First-principles data

Pd2AgSb, (110)-oriented film, ca. 9 Å thick, in the ordered crystal's own setting; hybrid DFT (HSE06); work function: 4.61 eV
monoclinic Sr6Te3S2Se in C2; DFT (r2SCAN) (remark: doubtful); mean electron mass: 0.39 electron masses
tetragonal MgY5Sc4 in P4/mmm; SG4 (remark: doubtful: it includes the strain energy of another functional's geometry); energy of formation: 0.03 eV per atom
monoclinic Sn3S4Te2 in C2/m; rVV10; density: 4.928 g/cm³; mean distance to the nearest neighbour: 2.696 Å; lattice constant a: 14.70 Å; lattice constant b: 3.885 Å; lattice constant c: 8.991 Å; β of the conventional cell: 104.0 °
orthorhombic Mn5Fe in Cmmm; DFT-PBEsol (remark: doubtful); net moment: 0.05 μB per atom
KLiS in P4/nmm, (100) surface, 12.8 Å film; TM (remark: doubtful: it includes the strain energy of another functional's geometry); surface energy: 0.52 J/m²
Ba2PdGa2, (001)-oriented film, ≈11-Å-thick layer with the outermost Ga substituted by Cd, indices in the ordered crystal's lattice basis; MVS; calculated band gap: 0.00 eV
rhombohedral Bi2Se3 in R-3m; hybrid DFT (HSE06); calculated widest gap near the Fermi level: 0.830 eV; calculated gap between filled and empty levels: 0.830 eV [experimental value: band gap 0.27 eV (tetradymite, 298 K)]
Hf6O in R-3, V substituting for Hf, 1 in 24; DFT-PBEsol; substitution energy: 1.13 eV
CaCoMnGe2 in I-4m2; DFT (LDA); net moment: 0.44 μB per atom
orthorhombic V6Al2C in Immm, neutral vacancy on the Al sublattice, cell size N_atoms = 36; hybrid DFT (HSE06); density of states within about 0.4 eV of the Fermi level: 0.409 states/eV per atom
cubic ScRh3C in Pm-3m; DFT (r2SCAN); lattice constant a: 4.069 Å [experimental value: a = 4.017 Å (filled Cu3Au type, slightly carbon-deficient ScRh3C1-x, in equilibrium with Rh and C)]
monoclinic Cs2AgCoI5Cl in Cm; hybrid DFT (HSE06) (remark: doubtful); hole mass (harmonic mean over directions): 1.631 m_e
delafossite YCuO2 in R-3m, substitutional Ti impurity at the Y site, 1 out of 7; DFT (r2SCAN); net spin moment of the cell: 1 μB
orthorhombic VOCl in Pmmn, 2D sheet, 1 ML; hybrid DFT (HSE06); largest spin moment on one atom: 1.879 μB
tetragonal Ni6InGa in P4/mmm, neutral Ga on the In site, cell size N_atoms = 32; DFT-PBEsol; density of states within about 0.4 eV of the Fermi level: 1.065 states/eV per atom; spin polarisation near the Fermi level: -27.81 %; largest spin moment on one atom: 0.331 μB
tetragonal Hg2Zn3S4Se in I-4m2, neutral Zn on the Hg site, cell size N_atoms = 30; hybrid DFT (HSE06); calculated widest gap near the Fermi level: 1.752 eV; calculated gap between filled and empty levels: 1.752 eV
hexagonal YAuSi in P63mc, neutral vacancy on the Y sublattice, cell size N_atoms = 24; hybrid DFT (HSE06); density of states within about 0.4 eV of the Fermi level: 0.335 states/eV per atom
YRh4Ge2 in P42/mnm; PET-OMAD-S (machine-learned potential) (remark: without LO-TO splitting); top optical phonon: 281 cm⁻¹
tetragonal Sr2Mn2OSe2F2 in I4/mmm, substitutional Cl impurity at the Se site, 1 out of 8; DFT-PBEsol (remark: doubtful); net spin moment of the cell: 0.000 μB; largest spin moment on one atom: 3.781 μB
HfZr5FeNi in Fmm2; SOGGA (remark: doubtful: it includes the strain energy of another functional's geometry); energy of mixing from Hf6FeNi and Zr6FeNi in the I4/mmm structure: 9.229 meV/atom
half-Heusler HfRuSb, (110) surface, thickness t = 8.8 Å; HISS; calculated band gap: 0.00 eV
trigonal CaZnO2 in P3121, (10-10) surface, thickness t = 15.7 Å; DFT (r2SCAN); surface energy: 1.06 J/m²
monoclinic RuZnO4 in P2/c, (001) surface, thickness t = 5.0 Å; DFT (r2SCAN); density of states within about 0.2 eV of the Fermi level: 0.680 states/eV per atom
enargite-type Cu3PS4, substitutional Sb impurity at the S site (site 2 of 3), 6.25% Sb substitution; hybrid DFT (HSE06); calculated widest gap near the Fermi level: 1.126 eV; calculated gap between filled and empty levels: 0.000 eV
triclinic KNa3H4S4 in P1; DFT-PBEsol; mean electron mass: 0.44 electron masses
monoclinic BeCuSeTe in Cc; vdW-DF-cx (remark: doubtful: it includes the strain energy of another functional's geometry); energy of formation: -0.25 eV per atom
MoNiSi in Pnma, (001) surface, 10.4 Å film; r²SCAN+SOC; work function: 4.47 eV
WO3 in Pm-3m, Mn substituting for W, 1 in 8; DFT (r2SCAN); lattice constant a: 3.795 Å; mean distance from the doped site to its 6 nearest neighbours: 1.893 Å; change in volume per atom: -1.040 %
hexagonal Pt3Ni in P-6m2, neutral vacancy on the Ni sublattice, cell size N_atoms = 36; r²SCAN+rVV10 (remark: doubtful: the run may have ended in a false, metastable or unconverged electronic or spin state); density of states within about 0.4 eV of the Fermi level: 1.109 states/eV per atom; spin polarisation near the Fermi level: -36.56 %; net spin moment of the cell: 15.96 μB; largest spin moment on one atom: 1.140 μB
orthorhombic Mo3GeSi5 in Imm2; DFT-PBEsol; density of states within about 0.2 eV of the Fermi level: 0.090 states/eV per atom; shear modulus (Hill average): 182.8 GPa; Young's modulus (Hill average): 426.1 GPa; Poisson's ratio (Hill average): 0.166; longitudinal speed of sound in a polycrystal: 8.169 km/s; transverse speed of sound in a polycrystal: 5.172 km/s
cubic CaInF6 in Fm-3m, (001) surface, thickness t = 17.2 Å; hybrid DFT (HSE06); density of states within about 0.2 eV of the Fermi level: 1.510 states/eV per atom